DFT results

Calculations on Ta2NbWIr (space group Fmm2) with r2SCAN meta-GGA yield a density of 16.44 g/cm³, a mean distance to the nearest neighbour of 2.775 Å, a mean distance from W to its 14 nearest neighbours of 2.977 Å and a mean distance from Nb to its 14 nearest neighbours of 2.994 Å. With PBEsol+DMFT, we obtain for neutral carbon on the nitrogen site (C$_{\mathrm{N}}$) in a sheet of CuC$_{4}$N$_{2}$H$_{4}$Cl$_{2}$ (supercell of 26 atoms) a largest lasting moment of a d shell in the paramagnet of 0.727 μB and a largest instantaneous moment of a d shell of 0.870 μB. With HSE06 hybrid DFT, we obtain for sulfur substituting for phosphorus (S$_{\mathrm{P}}$) in B8 AlP (sublattice concentration 1/24) (remark: doubtful: it includes the strain energy of another functional's geometry) a substitution energy of -1.3 eV. Calculations on Ba$_{2}$Sr$_{2}$Bi$_{2}$S (space group I4/mmm, #139) with AM05 yield an electron effective mass of 0.08 m_e. Calculations on neutral arsenic on the indium site (As$_{\mathrm{In}}$) (site 2 of 2) in ordered In$_{0.5}$Ga$_{0.5}$As$_{0.5}$Sb$_{0.5}$ (space group P1, #1) (supercell size: 32 atoms, reference: pure elements) with GAM (remark: doubtful: it includes the strain energy of another functional's geometry) yield a formation energy of 0.8 eV. Calculations on Sr$_{2}$ZrTaO$_{6}$ (space group Fm$\bar{3}$m, #225) with SG4 yield a volume of 14 Å³/atom. With r2SCAN meta-GGA, we obtain for TlInZrBr$_{6}$ (space group R3, #146) (remark: doubtful: it includes the strain energy of another functional's geometry) an energy of mixing from Tl2ZrBr6 and In2ZrBr6 in the R-3 structure of -0.010 meV/atom. With HSE06 hybrid DFT, we obtain for cubic BaFeO3 (space group Pm-3m) a density of states within about 0.4 eV of the Fermi level of 0.097 states/eV per atom, a spin polarisation near the Fermi level of 93.67 % and a largest spin moment on one atom of 3.728 μB. With HISS, we obtain for ordered In$_{0.5}$Ga$_{0.5}$S (space group P2$_{1}$/m, #11) a calculated band gap of 1.7 eV. With DFT (PBEsol), we obtain for chlorine substituting for nitrogen (Cl$_{\mathrm{N}}$) in gamma′-Co$_{4}$N (sublattice concentration 1/8) a density of states within about 0.4 eV of the Fermi level of 1.153 states/eV per atom, a spin polarisation near the Fermi level of -59.25 % and a largest spin moment on one atom of 1.980 μB. Calculations on a neutral nickel monovacancy (V$_{\mathrm{Ni}}$) (next to 4 Cu and 8 Ni) in Ni$_{3}$Cu$_{4}$ (space group I4/mmm, #139) (35-atom cell, Cu-rich growth conditions) with BEEF-vdW (remark: doubtful: it includes the strain energy of another functional's geometry) yield a formation energy of 1.2 eV. Calculations on CuAuSn (space group F$\bar{4}$3m, #216) with DFT (PBEsol) yield a density of states within about 0.2 eV of the Fermi level of 0.341 states/eV per atom, a mean Fermi velocity of 12.00 10⁵ m/s, a shear modulus (Hill average) of 19.10 GPa, a Young's modulus (Hill average) of 54.09 GPa, an elastic constant C11 of 130.0 GPa and an elastic constant C12 of 95.31 GPa. Calculations on MgAuZn$_{2}$ (100) (space group I4/mmm, #139) (8.1 Å thick film) with r2SCAN meta-GGA yield a work function of 4.1 eV. Calculations on the (0001) surface of Fe4CoAl2 (space group R-3m) (5.8 Å film) with DFT-LDA (remark: doubtful: it includes the strain energy of another functional's geometry) yield a surface energy of 3.4 J/m2. With r2SCAN meta-GGA, we obtain for ordered Hg$_{0.25}$Zn$_{0.75}$Se (11$\bar{2}$0) (space group P3m1, #156) (6.1 Å thick film) an ionization potential of 6.0 eV. Calculations on NiAs-type NbS (10$\bar{1}$0) (11.3 Å thick film) with HSE06 hybrid DFT yield a calculated band gap of 0.0 eV. Calculations on Ga$_{3}$NPSb (space group P3m1, #156) with PET-MAD-S 1.6 (machine-learned potential) yield a lowest optical phonon at the zone centre (negative if imaginary) of 49.05 cm⁻¹. With r2SCAN+D4, we obtain for the (11-20) surface of CsO3Br (space group R3m) (9.7 Å film) a surface energy of 0.3 J/m2. Calculations on a neutral gold monovacancy (V$_{\mathrm{Au}}$) (next to 6 Au and 6 Pt) in Pt$_{4}$Au$_{5}$ (space group I4/mmm, #139) (27-atom cell, Pt-rich growth conditions) with r2SCAN+rVV10+SOC (remark: doubtful: it includes the strain energy of another functional's geometry) yield a formation energy of 1.4 eV. With r2SCAN+rVV10, we obtain for ordered GeS$_{0.125}$Se$_{0.875}$ (space group Cm, #8) a calculated widest gap near the Fermi level of 1.069 eV and a calculated gap between filled and empty levels of 1.069 eV. Calculations on Pt substituting for Co (site 2 of 3) in Co3Cu4Al (space group P3m1) (8.33% Pt) with DFT (PBEsol) yield a density of states within about 0.4 eV of the Fermi level of 0.723 states/eV per atom, a spin polarisation near the Fermi level of -49.27 %, a net spin moment of the cell of 18.46 μB and a largest spin moment on one atom of 1.681 μB. Calculations on ordered K$_{0.5}$Na$_{0.5}$RuO$_{3}$ (space group C2/c, #15) with HISS (remark: not the ground state; doubtful) yield a hole mass (harmonic mean over directions) of 3.987 m_e. Calculations on a neutral In-on-Au antisite in Au3In4 (space group I-43d) (28-atom cell) with r2SCAN meta-GGA yield a density of states within about 0.4 eV of the Fermi level of 0.328 states/eV per atom. Calculations on a freestanding sheet of GaSeF (space group Pnnm, #58) (N = 2 layers) with GW (G₀W₀@r2SCAN) yield a calculated smallest direct gap of 5.100 eV.